First-principles data

At the PBEsol+DMFT at 600 K with a fixed double counting, paramagnetic level, D03 Fe3Ga (space group Fm-3m, no. 225) (double counting: fixed, kelvin: 600) shows a DMFT gap in the paramagnetic phase of 0.0 eV, a maximum persistent local magnetic moment along one axis in the paramagnetic state (DMFT) of 2.3 μ_B and a maximum DMFT instantaneous local moment √⟨m_z²⟩ of 2.63 μ_B. At the PBEsol+DMFT at 600 K with a fixed double counting, paramagnetic level, NaFeP (space group P4/nmm) (double counting: fixed, kelvin: 600) shows a DMFT gap in the paramagnetic phase of 0.0 eV, a DMFT mass enhancement 1/Z of 1.8, a Sommerfeld parameter γ per f.u. in dynamical mean-field theory (DMFT) of 7.1 mJ/(mol K²), a maximum persistent local magnetic moment along one axis in the paramagnetic state (DMFT) of 0.6 μ_B and a maximum DMFT instantaneous local moment √⟨m_z²⟩ of 1.94 μ_B. According to PBEsol+DMFT at 600 K with a fixed double counting, paramagnetic, VCoAsTe (space group P3m1) (double counting: fixed, kelvin: 600) has a DMFT gap in the paramagnetic phase of 0.0 eV, a maximum persistent local magnetic moment along one axis in the paramagnetic state (DMFT) of 1.8 μ_B and a maximum DMFT instantaneous local moment √⟨m_z²⟩ of 2.52 μ_B. At the PBEsol+DMFT at 600 K with a fixed double counting, paramagnetic level, TaFeSi (tantalum iron silicide) (space group Pnma, no. 62) (double counting: fixed, kelvin: 600) shows a DMFT gap in the paramagnetic phase of 0.0 eV, a DMFT mass enhancement 1/Z of 2.2, a Sommerfeld parameter γ per f.u. in dynamical mean-field theory (DMFT) of 21.5 mJ/(mol K²), a maximum persistent local magnetic moment along one axis in the paramagnetic state (DMFT) of 0.9 μ_B and a maximum DMFT instantaneous local moment √⟨m_z²⟩ of 1.90 μ_B. At the PBEsol+DMFT at 600 K, paramagnetic level, MgMnVTe3 (magnesium manganese vanadium telluride) (space group Amm2, no. 38) (double counting: following, kelvin: 600) shows a DMFT gap in the paramagnetic phase of 0.0 eV, a maximum persistent local magnetic moment along one axis in the paramagnetic state (DMFT) of 4.8 μ_B and a maximum DMFT instantaneous local moment √⟨m_z²⟩ of 4.78 μ_B. According to PBEsol+DMFT at 1200 K, paramagnetic, potassium ferrate (space group C2/m, no. 12) (double counting: following, kelvin: 1200) has a DMFT gap in the paramagnetic phase of 0.6 eV, a maximum persistent local magnetic moment along one axis in the paramagnetic state (DMFT) of 1.6 μ_B and a maximum DMFT instantaneous local moment √⟨m_z²⟩ of 2.20 μ_B. At the PBEsol+DMFT at 600 K with U = 7.4 eV and a fixed double counting, paramagnetic level, LaNi8 (space group R-3m) (u: 7.4, double counting: fixed, kelvin: 600) shows a DMFT gap in the paramagnetic phase of 0.0 eV, a DMFT mass enhancement 1/Z of 1.9, a Sommerfeld parameter γ per f.u. in dynamical mean-field theory (DMFT) of 66.7 mJ/(mol K²), a maximum persistent local magnetic moment along one axis in the paramagnetic state (DMFT) of 0.5 μ_B and a maximum DMFT instantaneous local moment √⟨m_z²⟩ of 1.06 μ_B. According to PBEsol+DMFT at 600 K, paramagnetic, vanadium(III) fluoride (space group R-3c, no. 167) (double counting: following, kelvin: 600) has a DMFT gap in the paramagnetic phase of 2.6 eV, a maximum persistent local magnetic moment along one axis in the paramagnetic state (DMFT) of 2.0 μ_B and a maximum DMFT instantaneous local moment √⟨m_z²⟩ of 2.08 μ_B. At the PBEsol+DMFT at 600 K, paramagnetic level, perovskite MnVO3 (space group Pnma, no. 62) (double counting: following, kelvin: 600) shows a DMFT gap in the paramagnetic phase of 0.0 eV, a maximum persistent local magnetic moment along one axis in the paramagnetic state (DMFT) of 4.8 μ_B and a maximum DMFT instantaneous local moment √⟨m_z²⟩ of 4.84 μ_B. At the PBEsol+DMFT at 600 K with a fixed double counting, paramagnetic level, CsCo2Te2 (cesium cobalt telluride) (space group Cmmm, no. 65) (double counting: fixed, kelvin: 600) shows a DMFT gap in the paramagnetic phase of 0.0 eV, a DMFT mass enhancement 1/Z of 3.6, a Sommerfeld parameter γ per f.u. in dynamical mean-field theory (DMFT) of 60.5 mJ/(mol K²), a maximum persistent local magnetic moment along one axis in the paramagnetic state (DMFT) of 1.4 μ_B and a maximum DMFT instantaneous local moment √⟨m_z²⟩ of 1.82 μ_B. According to PBEsol+DMFT at 600 K with a fixed double counting, paramagnetic, Li2VRhAs2 (space group P-4m2) (double counting: fixed, kelvin: 600) has a DMFT gap in the paramagnetic phase of 0.0 eV, a DMFT mass enhancement 1/Z of 1.7, a Sommerfeld parameter γ per f.u. in dynamical mean-field theory (DMFT) of 23.5 mJ/(mol K²), a maximum persistent local magnetic moment along one axis in the paramagnetic state (DMFT) of 0.9 μ_B and a maximum DMFT instantaneous local moment √⟨m_z²⟩ of 2.03 μ_B. According to PBEsol+DMFT at 600 K with U = 5.4 eV and a fixed double counting, paramagnetic, Zr5Mn5Si5H3 (space group Pmmn, no. 59) (u: 5.4, double counting: fixed, kelvin: 600) has a DMFT gap in the paramagnetic phase of 0.0 eV, a maximum persistent local magnetic moment along one axis in the paramagnetic state (DMFT) of 2.0 μ_B and a maximum DMFT instantaneous local moment √⟨m_z²⟩ of 2.66 μ_B. According to PBEsol+DMFT at 600 K, paramagnetic, NaCu3Co4O12 (sodium copper cobalt oxide) (space group Im-3, no. 204) (double counting: following, kelvin: 600) has a DMFT gap in the paramagnetic phase of 0.0 eV, a DMFT mass enhancement 1/Z of 1.8, a Sommerfeld parameter γ per f.u. in dynamical mean-field theory (DMFT) of 114.5 mJ/(mol K²), a maximum persistent local magnetic moment along one axis in the paramagnetic state (DMFT) of 0.6 μ_B and a maximum DMFT instantaneous local moment √⟨m_z²⟩ of 1.46 μ_B. At the PBEsol+DMFT at 600 K with a fixed double counting, paramagnetic level, TaMnBe (space group Amm2) (double counting: fixed, kelvin: 600) shows a DMFT gap in the paramagnetic phase of 0.0 eV, a DMFT mass enhancement 1/Z of 1.4, a Sommerfeld parameter γ per f.u. in dynamical mean-field theory (DMFT) of 8.1 mJ/(mol K²), a maximum persistent local magnetic moment along one axis in the paramagnetic state (DMFT) of 0.6 μ_B and a maximum DMFT instantaneous local moment √⟨m_z²⟩ of 2.14 μ_B. According to PBEsol+DMFT at 600 K with no U on the anions, paramagnetic, MnAs2O6 (space group P-31m, no. 162) (double counting: following, kelvin: 600) has a DMFT gap in the paramagnetic phase of 2.2 eV, a maximum persistent local magnetic moment along one axis in the paramagnetic state (DMFT) of 4.8 μ_B and a maximum DMFT instantaneous local moment √⟨m_z²⟩ of 4.85 μ_B. According to PBEsol+DMFT at 600 K with a fixed double counting, paramagnetic, TiFeAs (titanium iron arsenide) (space group Pnma, no. 62) (double counting: fixed, kelvin: 600) has a DMFT gap in the paramagnetic phase of 0.0 eV, a DMFT mass enhancement 1/Z of 2.7, a Sommerfeld parameter γ per f.u. in dynamical mean-field theory (DMFT) of 36.5 mJ/(mol K²), a maximum persistent local magnetic moment along one axis in the paramagnetic state (DMFT) of 1.3 μ_B and a maximum DMFT instantaneous local moment √⟨m_z²⟩ of 2.05 μ_B.